First-principles data

Mo₃S₂SeTe₃ (Cm), isolated sheet, 2 layers by HISS -> calculated minimum direct band gap 1.213 eV
ZrGeSeTe₃ (Cmc2₁), isolated sheet, 1 layer by r²SCAN+D3(BJ)-ATM -> hole effective mass m_h* harmonically averaged over directions 0.417 m0
Ti₃ZnC (R3̄m) by PET-MAD-S 1.6 (machine-learned potential) -> V/N 14.1 Å3/atom
AgCuSb (P4/nmm), (001) surface, 12.6 Å film by HISS (remark: doubtful) -> DOS within ~0.2 eV of E_F 0.380 states/eV per atom
CoPtAl₂ (P2₁) by HSE06 hybrid DFT -> formation energy -0.89 eV per atom
ordered Ga₂S₁.₅Te₁.₅ (Cm) by r²SCAN+D3(BJ) -> V/N 25.3 Å3/atom
Sr2MgSb2 (Cmc21), (100) surface, 9.5 Å film by HISS -> CBM depth below vacuum 2.85 eV
SrP₂ (P2₁/c) by DFT-LDA (remark: doubtful: it includes the strain energy of another functional's geometry) -> formation energy -0.85 eV per atom
Zn2Sn2PBi2Sb (P1) by HSE06 hybrid DFT (remark: doubtful: it includes the strain energy of another functional's geometry) -> ΔE_mix vs. C2 Zn₂Sn₂PSb₃ and C2 Zn₂Sn₂PBi₃ -0.543 meV per atom
monoclinic Ba₂BiTaO₆, strontium-on-barium substitution (Sr(Ba)), 1 in 8 by r2SCAN meta-GGA -> cell length a 10.44 Å, lattice parameter b 6.043 Å, cell parameter along the c axis 6.119 Å, average bond length at the dopant site (5 nearest neighbors) 2.625 Å, per-atom volume change ΔV/V_0 -0.273 %
Sc₄BBi₂ (I4/mmm), silicon-on-bismuth substitution (Si(Bi)), 1 in 10 by HSE06 hybrid DFT -> ΔE_sub 0.34 eV
MoRuIr₆Co₄ (P1̄) by vdW-DF-cx -> magnetic moment 0.22 μB/atom